Computed values

| Formula | Space group | Theory | Refractive index in r2SCAN | Birefringence in r2SCAN |
|---|---|---|---|---|
| hexagonal KSe | P-62m | r2SCAN, on the structure from r2SCAN, of the electrons alone | 1.828 | 0.347 |
| tetragonal KLiBe2F6 | I41/a | r2SCAN, on the structure from r2SCAN+rVV10, of the electrons alone, at long wavelengths | 1.334 | 0.004 |